DFT results

[SCAN] Hf2TaNbC4 in Imma, Imma order with 62% unlike pairs (remark: doubtful: it includes the strain energy of another functional's geometry): formation energy per atom = -0.9 eV/atom
[PBE] TmNi₄Al₈ in I4/mmm: formation energy per atom = -0.6 eV/atom
[LDA] CdInAlO₄ in Imma (remark: doubtful: it includes the strain energy of another functional's geometry): formation energy per atom = -2.1 eV/atom
[SevenNet-0 (machine-learned potential)] TiNbC2 in P4/mmm: formation energy per atom = -0.8 eV/atom
[r2SCAN] ScSbSTe₂ in Pm (remark: doubtful: it includes the strain energy of another functional's geometry): formation energy per atom = -0.9 eV/atom
[r2SCAN] PbGe3 in Cm (remark: doubtful: it includes the strain energy of another functional's geometry): formation energy per atom = 0.2 eV/atom
[PBE] Ba2BiSbS6 in C2/m: formation energy per atom = -0.9 eV/atom
[PET-MAD-S 1.6 (machine-learned potential)] AuAlSe2 in P3m1: formation energy per atom = -0.4 eV/atom
[PBEsol] cubic perovskite BaNbO3 in Pm-3m: formation energy per atom = -3.0 eV/atom
[r2SCAN] Hf₂Ti₅IrSi₈ in Pm: formation energy per atom = -0.7 eV/atom
[PBEsol] KTiO₃ in P4mm: formation energy per atom = -2.3 eV/atom
[PET-OMat-S (machine-learned potential)] AuPdNi₂ in I4̄m2: formation energy per atom = 0.0 eV/atom
[PET-OMat-S (machine-learned potential)] Li₂InPb in P6₃/mmc: formation energy per atom = -0.1 eV/atom
[PBE] Pd₃AgCu₂Sn₂ in Pm: formation energy per atom = -0.3 eV/atom
[PBEsol] SiAl₇ in P4/mmm: formation energy per atom = 0.0 eV/atom
[PET-OMAD-S (machine-learned potential)] SrAu₂ZrSe₄ in Imm2: formation energy per atom = -0.7 eV/atom
[LAK] PtCuAl₂ in Cm (remark: doubtful: it includes the strain energy of another functional's geometry): formation energy per atom = -0.6 eV/atom
[LDA] CuSnO2 in P4mm (remark: doubtful: it includes the strain energy of another functional's geometry): formation energy per atom = -1.0 eV/atom
[PBE+U] SrNiV3O8 in R-3m: formation energy per atom = -2.4 eV/atom
[rVV10] Pb₂OTe in P4̄m2: formation energy per atom = -0.2 eV/atom
[PBE] ordered In₀.₅Al₀.₅P₀.₂₅Sb₀.₇₅ in Pmm2: formation energy per atom = -0.2 eV/atom
[SevenNet-l3i5 (machine-learned potential)] YScSi2O7 in C2: formation energy per atom = -3.2 eV/atom
[MS2] ordered Ga₀.₈₇₅Al₀.₁₂₅P₀.₇₅Sb₀.₂₅ in Pm (remark: doubtful: it includes the strain energy of another functional's geometry): formation energy per atom = -0.3 eV/atom
[PBE] AuMnSb in F-43m (remark: not the ground state): formation energy per atom = 0.0 eV/atom
[r2SCAN] Ba3Ca3InBiO2 in P-4m2: formation energy per atom = -1.6 eV/atom
[rev-vdW-DF2] ordered NbW₀.₅Mo₀.₅S₄ in Pmm2: formation energy per atom = -1.1 eV/atom
[BLYP] ordered Ba₀.₅Sr₀.₅ZrO₃ in Imm2: formation energy per atom = -3.6 eV/atom
[SevenNet-l3i5 (machine-learned potential)] TiNbO₄ in Pmn2₁: formation energy per atom = -2.7 eV/atom
[LDA] Mg₃SSeTe in Imm2: formation energy per atom = -1.2 eV/atom
[LDA] InGaO₃ in Cm (remark: doubtful: it includes the strain energy of another functional's geometry): formation energy per atom = -1.9 eV/atom
[LDA] TiPt3SSe7 in P3m1 (remark: doubtful: it includes the strain energy of another functional's geometry): formation energy per atom = -0.6 eV/atom
[PBE+D2] ordered YSc₀.₅In₀.₅N₂ in I4̄m2: formation energy per atom = -1.3 eV/atom